Computed values

Calculations on the gas-phase protolysis HfCl4 + (CH3)3CNH2 → Hf((CH3)3CNH)Cl3 + HCl with CCSD(T)//ωB97X-D3(BJ) (remark: the same calculation in ωB97M-V missed its lab check on transition metals' reaction enthalpies) yield a molar reaction enthalpy Δ_rH at T = 298 K of 56.3 kJ mol⁻¹.
With PW6B95-D3(BJ)//ωB97X-D3(BJ), we obtain for the gas-phase formation of V(NH2NH)Cl3 and HCl from VCl4 and N2H4 by protonolysis (remark: the same calculation in ωB97M-V missed its lab check on transition metals' reaction enthalpies) a molar reaction enthalpy Δ_rH at T = 298 K of -25.6 kJ mol⁻¹.
Calculations on the vapor-phase conversion of Ti(CH3)Cl3 and CH3 into Ti(CH3)Cl2 and CH3Cl by an abstraction mechanism with ωB97M-V//ωB97X-D3(BJ) (remark: this method missed its lab check on transition metals' reaction enthalpies) yield a molar reaction enthalpy Δ_rH at T = 298 K of 33.5 kJ mol⁻¹, a free enthalpy of reaction Δ_rG at 100 °C and 1 bar of 23.6 kJ mol⁻¹, a free enthalpy of reaction Δ_rG at 200 °C and 1 bar of 22.0 kJ mol⁻¹, a free enthalpy of reaction Δ_rG at 300 °C and 1 bar of 20.8 kJ mol⁻¹ and a free enthalpy of reaction Δ_rG at 400 °C and 1 bar of 19.9 kJ mol⁻¹.
With ωB97M-V//ωB97X-D3(BJ), we obtain for Ru(CH2CHCH2)2(cod) + SiH4 → Ru(CH2CHCH2)(SiH3)(cod) + CH3CHCH2 in the gas phase (cod = 1,5-cyclooctadiene) (cod: 1,5-cyclooctadiene) (remark: not checked against measurements) a molar reaction enthalpy Δ_rH at T = 298 K of 22.3 kJ mol⁻¹, a free enthalpy of reaction Δ_rG at 100 °C and 1 bar of -3.4 kJ mol⁻¹, a free enthalpy of reaction Δ_rG at 200 °C and 1 bar of -9.9 kJ mol⁻¹, a free enthalpy of reaction Δ_rG at 300 °C and 1 bar of -16.5 kJ mol⁻¹ and a free enthalpy of reaction Δ_rG at 400 °C and 1 bar of -22.9 kJ mol⁻¹.
Calculations on the gas-phase ligand exchange via proton transfer YCl3 + HN(CH3)2 → Y(N(CH3)2)Cl2 + HCl with CCSD(T)//ωB97X-D3(BJ) (remark: the same calculation in ωB97M-V missed its lab check on transition metals' reaction enthalpies) yield a molar reaction enthalpy Δ_rH at T = 298 K of 102.2 kJ mol⁻¹.
With ωB97M-V//ωB97X-D3(BJ), we obtain for the gas-phase abstraction Ru(CH2CHCH2)2(cod) + CH3 → Ru(cyclo[CH2CH2CHCHCH2CHCHCH])(CH2CHCH2)2 + CH4 (cod: 1,5-cyclooctadiene) (remark: this method missed its lab check on transition metals' reaction enthalpies) a molar reaction enthalpy Δ_rH at T = 298 K of -30.8 kJ mol⁻¹, a free enthalpy of reaction Δ_rG at 100 °C and 1 bar of -37.3 kJ mol⁻¹, a free enthalpy of reaction Δ_rG at 200 °C and 1 bar of -38.7 kJ mol⁻¹, a free enthalpy of reaction Δ_rG at 300 °C and 1 bar of -40.1 kJ mol⁻¹ and a free enthalpy of reaction Δ_rG at 400 °C and 1 bar of -41.5 kJ mol⁻¹.
With CCSD(T)//ωB97X-D3(BJ), we obtain for the gas-phase reaction Al(CH3CH(CH3)O)(CH3)2 + F → Al(CH3CH(CH2)O)(CH3)2 + HF, an abstraction a molar reaction enthalpy Δ_rH at T = 298 K of -136.3 kJ mol⁻¹.
With CCSD(T)//ωB97X-D3(BJ), we obtain for the gas-phase protolysis YCl3 + CH3CH(CH3)OH → Y(CH3CH(CH3)O)Cl2 + HCl (remark: the same calculation in ωB97M-V missed its lab check on transition metals' reaction enthalpies) a molar reaction enthalpy Δ_rH at T = 298 K of 22.1 kJ mol⁻¹.
With CCSD(T)//ωB97X-D3(BJ), we obtain for the gas-phase formation of Al(CH3)BrCl and CH4 from Al(CH3)2Cl and HBr by protonolysis a molar reaction enthalpy Δ_rH at T = 298 K of -157.2 kJ mol⁻¹.
Calculations on vapor-phase GeH2 insertion into a bond of TiF4 producing Ti(GeH2F)F3 with ωB97M-V//ωB97X-D3(BJ) (remark: this method missed its lab check on transition metals' reaction enthalpies; the bond is only partly broken in the product) yield a molar reaction enthalpy Δ_rH at T = 298 K of -42.6 kJ mol⁻¹, a free enthalpy of reaction Δ_rG at 100 °C and 1 bar of 9.2 kJ mol⁻¹, a free enthalpy of reaction Δ_rG at 200 °C and 1 bar of 23.5 kJ mol⁻¹, a free enthalpy of reaction Δ_rG at 300 °C and 1 bar of 37.5 kJ mol⁻¹ and a free enthalpy of reaction Δ_rG at 400 °C and 1 bar of 51.5 kJ mol⁻¹.
With ωB97M-V//ωB97X-D3(BJ), we obtain for the gas-phase reaction CoCp(CO)2 + Si(OCH3)(OSiH3)3 → Co(CH3O)(CO)2 + Si(OSiH3)3(cyclo[CHCHCHCHCH]) (second reactant: a molecular model of a methoxy group; surface modeled: silica) (remark: not checked against measurements) a molar reaction enthalpy Δ_rH at T = 298 K of 218.7 kJ mol⁻¹, a free enthalpy of reaction Δ_rG at 100 °C and 1 bar of 208.5 kJ mol⁻¹, a free enthalpy of reaction Δ_rG at 200 °C and 1 bar of 205.5 kJ mol⁻¹, a free enthalpy of reaction Δ_rG at 300 °C and 1 bar of 202.5 kJ mol⁻¹ and a free enthalpy of reaction Δ_rG at 400 °C and 1 bar of 199.3 kJ mol⁻¹.
With ωB97M-V//ωB97X-D3(BJ), we obtain for the gas-phase abstraction Rh(MeCp)(chd) + Br → Rh(cyclo[CH2CHCHCHCHCH])(MeCp) + HBr (chd: 1,3-cyclohexadiene) (remark: this method missed its lab check on transition metals' reaction enthalpies) a molar reaction enthalpy Δ_rH at T = 298 K of -19.9 kJ mol⁻¹, a free enthalpy of reaction Δ_rG at 100 °C and 1 bar of -34.1 kJ mol⁻¹, a free enthalpy of reaction Δ_rG at 200 °C and 1 bar of -38.0 kJ mol⁻¹, a free enthalpy of reaction Δ_rG at 300 °C and 1 bar of -42.0 kJ mol⁻¹ and a free enthalpy of reaction Δ_rG at 400 °C and 1 bar of -45.9 kJ mol⁻¹.
Calculations on the gas-phase protolysis Rh(EtCp)(chd) + HCOOH → Rh(HCOO)(chd) + EtCpH (EtCpH: 1-ethylcyclopentadiene, chd: 1,3-cyclohexadiene) with PBE0-D3(BJ)//ωB97X-D3(BJ) (remark: the same calculation in ωB97M-V missed its lab check on transition metals' reaction enthalpies) yield a molar reaction enthalpy Δ_rH at T = 298 K of 101.6 kJ mol⁻¹.
Calculations on the formation of RhHBrCl(CO) from RhCl(CO) and HBr by gas-phase oxidative addition with r²SCAN-D4//ωB97X-D3(BJ) (remark: the same calculation in ωB97M-V missed its lab check on transition metals' reaction enthalpies) yield a molar reaction enthalpy Δ_rH at T = 298 K of -152.4 kJ mol⁻¹.
With r²SCAN-D4//ωB97X-D3(BJ), we obtain for the gas-phase protolysis InF2I + HI → InFI2 + HF a molar reaction enthalpy Δ_rH at T = 298 K of -80.6 kJ mol⁻¹.
Calculations on the vapor-phase conversion of RhH(PF3)4 and OH into Rh(PF3)4 and H2O by an abstraction mechanism with ωB97M-V//ωB97X-D3(BJ) (remark: this method missed its lab check on transition metals' reaction enthalpies) yield a molar reaction enthalpy Δ_rH at T = 298 K of -171.1 kJ mol⁻¹, a free enthalpy of reaction Δ_rG at 100 °C and 1 bar of -180.0 kJ mol⁻¹, a free enthalpy of reaction Δ_rG at 200 °C and 1 bar of -182.2 kJ mol⁻¹, a free enthalpy of reaction Δ_rG at 300 °C and 1 bar of -184.2 kJ mol⁻¹ and a free enthalpy of reaction Δ_rG at 400 °C and 1 bar of -186.1 kJ mol⁻¹.
With ωB97M-V//ωB97X-D3(BJ), we obtain for the gas-phase insertion Pt(CH3)2(CO)2 + SiF2 → Pt(SiF2CH3)(CH3)(CO)2 (remark: this method missed its lab check on transition metals' reaction enthalpies) a molar reaction enthalpy Δ_rH at T = 298 K of -235.0 kJ mol⁻¹, a free enthalpy of reaction Δ_rG at 100 °C and 1 bar of -170.9 kJ mol⁻¹, a free enthalpy of reaction Δ_rG at 200 °C and 1 bar of -153.5 kJ mol⁻¹, a free enthalpy of reaction Δ_rG at 300 °C and 1 bar of -136.2 kJ mol⁻¹ and a free enthalpy of reaction Δ_rG at 400 °C and 1 bar of -119.1 kJ mol⁻¹.
With r²SCAN-D4//ωB97X-D3(BJ), we obtain for the gas-phase abstraction Ru(CH2CHCHCH2)(PhEt) + O → Ru(cyclo[C(CH2CH2)CHCHCHCHCH])(CH2CHCHCH2) + OH (PhEt: ethylbenzene) (remark: the same calculation in ωB97M-V missed its lab check on transition metals' reaction enthalpies) a molar reaction enthalpy Δ_rH at T = 298 K of -32.9 kJ mol⁻¹.
With PW6B95-D3(BJ)//ωB97X-D3(BJ), we obtain for the gas-phase formation of Ti(SiHCl2)Cl3 and CH4 from Ti(CH3)Cl3 and SiH2Cl2 by silylation (remark: not checked against measurements) a molar reaction enthalpy Δ_rH at T = 298 K of -7.5 kJ mol⁻¹.
Calculations on the gas-phase reaction cyclo[CH2CH2CHCHCHCHCHCH] → cyclo[CCCH2CH2CHCHCHCH] + H2 with r²SCAN+rVV10//PBE0-D3(BJ) (remark: not checked against measurements) yield an enthalpy change for the reaction at 298 K of 138.0 kJ mol⁻¹.
Calculations on vapor-phase GeH2 insertion into a bond of ZrCl4 producing Zr(GeH2Cl)Cl3 with PW6B95-D3(BJ)//ωB97X-D3(BJ) (remark: the same calculation in ωB97M-V missed its lab check on transition metals' reaction enthalpies; the bond is only partly broken in the product) yield a molar reaction enthalpy Δ_rH at T = 298 K of -95.0 kJ mol⁻¹.
Calculations on the addition RuOF4(g) + SiH2Cl2(g) → Ru(SiH2ClO)ClF4(g) with r²SCAN-D4//ωB97X-D3(BJ) (remark: not checked against measurements; spin-contaminated; a species has a lower, rearranged form) yield a molar reaction enthalpy Δ_rH at T = 298 K of -5.5 kJ mol⁻¹.
With ωB97M-V//ωB97X-D3(BJ), we obtain for the gas-phase insertion HfF4 + GeH2 → Hf(GeH2F)F3 (remark: this method missed its lab check on transition metals' reaction enthalpies; the bond is only partly broken in the product) a molar reaction enthalpy Δ_rH at T = 298 K of -55.6 kJ mol⁻¹, a free enthalpy of reaction Δ_rG at 100 °C and 1 bar of -3.6 kJ mol⁻¹, a free enthalpy of reaction Δ_rG at 200 °C and 1 bar of 10.8 kJ mol⁻¹, a free enthalpy of reaction Δ_rG at 300 °C and 1 bar of 25.1 kJ mol⁻¹ and a free enthalpy of reaction Δ_rG at 400 °C and 1 bar of 39.3 kJ mol⁻¹.
With r²SCAN-D4//ωB97X-D3(BJ), we obtain for gas-phase WOCl4 + HN(CH3)2 ⟶ WO(N(CH3)2)Cl3 + HCl (remark: the same calculation in ωB97M-V missed its lab check on transition metals' reaction enthalpies) a molar reaction enthalpy Δ_rH at T = 298 K of -22.1 kJ mol⁻¹.
With PW6B95-D3(BJ)//ωB97X-D3(BJ), we obtain for the gas-phase conversion of Sc(N(CH3)2)3 to Sc(N(CH3)2)2(SiH3) by Si2H6 with elimination of SiH3N(CH3)2 (remark: not checked against measurements) a molar reaction enthalpy Δ_rH at T = 298 K of 42.6 kJ mol⁻¹.
Calculations on the gas-phase protolysis Ga(CH3)2Cl + HCl → Ga(CH3)Cl2 + CH4 with PBE0-D3(BJ)//ωB97X-D3(BJ) yield a molar reaction enthalpy Δ_rH at T = 298 K of -124.5 kJ mol⁻¹.
With r²SCAN-D4//ωB97X-D3(BJ), we obtain for the addition MoOCl3(g) + BCl3(g) → Mo(BCl2O)Cl4(g) (remark: not checked against measurements) a molar reaction enthalpy Δ_rH at T = 298 K of -44.8 kJ mol⁻¹.
With PBE0-D3(BJ)//ωB97X-D3(BJ), we obtain for the gas-phase abstraction Ti(CH3)Cl3 + SiH3 → Ti(CH3)Cl2 + SiH3Cl (remark: the same calculation in ωB97M-V missed its lab check on transition metals' reaction enthalpies) a molar reaction enthalpy Δ_rH at T = 298 K of -44.7 kJ mol⁻¹.
With r²SCAN-D4//ωB97X-D3(BJ), we obtain for the gas-phase oxidative addition CuCl + HBr → CuHBrCl (remark: the same calculation in ωB97M-V missed its lab check on transition metals' reaction enthalpies; a species has a lower, rearranged form; a species is a high-lying triplet, not what would really form) a molar reaction enthalpy Δ_rH at T = 298 K of 96.4 kJ mol⁻¹.
With CCSD(T)//ωB97X-D3(BJ), we obtain for the gas-phase formation of Ru(CH3O)Cl(CO)3 and HCl from RuCl2(CO)3 and CH3OH by protonolysis (remark: the same calculation in ωB97M-V missed its lab check on transition metals' reaction enthalpies) a molar reaction enthalpy Δ_rH at T = 298 K of 44.6 kJ mol⁻¹.
With r²SCAN-D4//ωB97X-D3(BJ), we obtain for the ligand-exchange pathway from CuI + Al(CH3)2Cl to CuCl + Al(CH3)2I in the gas phase (remark: not checked against measurements) a molar reaction enthalpy Δ_rH at T = 298 K of 56.0 kJ mol⁻¹.
With r²SCAN-D4//ωB97X-D3(BJ), we obtain for the gas-phase formation of MoO2(CH3CH2O)Br and HBr from MoO2Br2 and CH3CH2OH by protonolysis (remark: the same calculation in ωB97M-V missed its lab check on transition metals' reaction enthalpies) a molar reaction enthalpy Δ_rH at T = 298 K of 1.6 kJ mol⁻¹.